Simulation summary

According to ωB97X-D3(BJ), the product complex of the gas-phase silylation Pt(MeCp)(CH3)3 + SiH4 → Pt(SiH3)(CH3)3 + MeCpH (singlet; MeCpH: 1-methylcyclopentadiene) has a d(Pt–C) for the bond broken by the reaction of 2.30 Å, a Mayer bond order of the reaction's scissile Pt–C bond of 0.77, a d(H–Si) for the bond broken by the reaction of 4.46 Å, a Mayer bond order of the reaction's scissile H–Si bond of 0.00, a d(Pt–Si) for the bond formed by the reaction of 2.31 Å and a Mayer bond order (MBO) of the Pt–Si bond created during the reaction of 0.80.